Computed values

## BiBO3 in P21/c, at 300 K
DFT-r2SCAN results
lattice thermal conductivity within one 100 nm grain (a): 1.7 W/(m K)
lattice thermal conductivity within one 100 nm grain (b): 1.8 W/(m K)
lattice thermal conductivity within one 100 nm grain (c): 1.9 W/(m K)

## MnMgO2 in R-3m, at 600 K
r2SCAN+U results
lattice thermal conductivity within one 100 nm grain (a): 5.8 W/(m K)
lattice thermal conductivity within one 100 nm grain (b): 5.8 W/(m K)
lattice thermal conductivity within one 100 nm grain (c): 4.1 W/(m K)

## ScPSe2S2 in P-1, at 600 K
r2SCAN+rVV10 results
lattice thermal conductivity within one 100 nm grain (a): 1.5 W/(m K)
lattice thermal conductivity within one 100 nm grain (b): 1.0 W/(m K)
lattice thermal conductivity within one 100 nm grain (c): 0.38 W/(m K)

## alpha-uranyl hydroxide, at 300 K
r2SCAN+rVV10 results
lattice thermal conductivity within one 100 nm grain (a): 6.5 W/(m K)
lattice thermal conductivity within one 100 nm grain (b): 3.5 W/(m K)
lattice thermal conductivity within one 100 nm grain (c): 5.2 W/(m K)

## In2GeS in I-42d, at 300 K
r2SCAN+rVV10 results
lattice thermal conductivity within one 100 nm grain (a): 4.2 W/(m K)
lattice thermal conductivity within one 100 nm grain (b): 4.2 W/(m K)
lattice thermal conductivity within one 100 nm grain (c): 3.8 W/(m K)

## beta-cobalt tetraborate, at 600 K
r2SCAN+U results
lattice thermal conductivity within one 100 nm grain (a): 7.0 W/(m K)
lattice thermal conductivity within one 100 nm grain (b): 6.8 W/(m K)
lattice thermal conductivity within one 100 nm grain (c): 8.5 W/(m K)

## Y3O3Se in R-3, at 300 K
DFT-r2SCAN results
lattice thermal conductivity within one 100 nm grain (a): 6.2 W/(m K)
lattice thermal conductivity within one 100 nm grain (b): 6.2 W/(m K)
lattice thermal conductivity within one 100 nm grain (c): 4.5 W/(m K)

## YKGeS4 in P2_1, at 600 K
r2SCAN+rVV10 results
lattice thermal conductivity within one 100 nm grain (a): 0.82 W/(m K)
lattice thermal conductivity within one 100 nm grain (b): 0.72 W/(m K)
lattice thermal conductivity within one 100 nm grain (c): 0.40 W/(m K)

## marcasite-type osmium diphosphide, at 300 K
DFT-r2SCAN results
lattice thermal conductivity within one 100 nm grain (a): 15 W/(m K)
lattice thermal conductivity within one 100 nm grain (b): 16 W/(m K)
lattice thermal conductivity within one 100 nm grain (c): 18 W/(m K)

## CaZr(BO3)2 in R-3, at 300 K
DFT-r2SCAN results
lattice thermal conductivity within one 100 nm grain (a): 5.8 W/(m K)
lattice thermal conductivity within one 100 nm grain (b): 5.8 W/(m K)
lattice thermal conductivity within one 100 nm grain (c): 3.5 W/(m K)

## matlockite-type strontium fluorobromide, at 300 K
DFT-r2SCAN results
lattice thermal conductivity within one 100 nm grain (a): 2.9 W/(m K)
lattice thermal conductivity within one 100 nm grain (b): 2.9 W/(m K)
lattice thermal conductivity within one 100 nm grain (c): 1.6 W/(m K)

## CaIrB2O6 in R-3, at 300 K
DFT-r2SCAN results
lattice thermal conductivity within one 100 nm grain (a): 9.3 W/(m K)
lattice thermal conductivity within one 100 nm grain (b): 9.3 W/(m K)
lattice thermal conductivity within one 100 nm grain (c): 3.4 W/(m K)

## CaAl2O4 in P21/c, at 300 K
DFT-r2SCAN results
lattice thermal conductivity within one 100 nm grain (a): 2.1 W/(m K)
lattice thermal conductivity within one 100 nm grain (b): 2.2 W/(m K)
lattice thermal conductivity within one 100 nm grain (c): 2.4 W/(m K)

## VB4O7 in Cmcm, at 600 K
r2SCAN+U results
lattice thermal conductivity within one 100 nm grain (a): 8.9 W/(m K)
lattice thermal conductivity within one 100 nm grain (b): 8.0 W/(m K)
lattice thermal conductivity within one 100 nm grain (c): 10 W/(m K)

## WCoSmNaO6 in P2_1, at 600 K
r2SCAN+U results
lattice thermal conductivity within one 100 nm grain (a): 1.9 W/(m K)
lattice thermal conductivity within one 100 nm grain (b): 2.0 W/(m K)
lattice thermal conductivity within one 100 nm grain (c): 1.6 W/(m K)

## VCrGa2O6 in R3, at 300 K
r2SCAN+U results
lattice thermal conductivity within one 100 nm grain (a): 5.9 W/(m K)
lattice thermal conductivity within one 100 nm grain (b): 5.9 W/(m K)
lattice thermal conductivity within one 100 nm grain (c): 6.2 W/(m K)